DFT results

At the AM05 level, a zinc-for-palladium substitution in pyrite-type PdSe2 (sublattice concentration 1/8) shows a density of states N(E) averaged over approximately E_F ± 0.4 eV of 0.553 states/eV per atom.
According to PBEsol, an antimony-for-phosphorus substitution (8-fold site) in Cu2La2P3 [P-1, no. 2] (sublattice concentration 1/12) has a density of states N(E) averaged over approximately E_F ± 0.4 eV of 0.183 states/eV per atom.
According to vdW-DF2, a potassium-for-lanthanum substitution (12-fold site) in Sn5La2 [P2/m, no. 10] (sublattice concentration 1/8) has a density of states N(E) averaged over approximately E_F ± 0.4 eV of 0.528 states/eV per atom.
According to PBEsol, AgCuCo8Ru6 [P1, no. 1] has a density of states N(E) averaged over approximately E_F ± 0.4 eV of 1.173 states/eV per atom, a spin polarization P close to the Fermi level of -16.22 %, a max. atomic spin moment m_s of 1.589 Bohr magnetons and a mixing enthalpy with respect to Cm Ru3Co4Ag and Cm Ru3Co4Cu of 2.808 meV per atom.
At the GFN1-xTB (tight binding) level, Ge3SiC [C2/m] shows a density of states N(E) averaged over approximately E_F ± 0.4 eV of 0.106 states/eV per atom.
According to vdW-DF, Zr10Ga3Bi3 [P-62m] has a density of states N(E) averaged over approximately E_F ± 0.4 eV of 0.665 states/eV per atom.
At the HSE06 level, a nickel-for-platinum substitution (11-fold site) in beta-Pt2Si (doped with 8.33% nickel) shows a density of states N(E) averaged over approximately E_F ± 0.4 eV of 0.150 states/eV per atom.
At the HISS level, NiCo3Si2 [Pmn21, no. 31] (remark: doubtful: the cells may be in different spin or electronic states, so their differences needn't come from the stated change) shows a density of states N(E) averaged over approximately E_F ± 0.4 eV of 0.237 states/eV per atom, a spin polarization P close to the Fermi level of -6.24 % and a max. atomic spin moment m_s of 1.560 Bohr magnetons.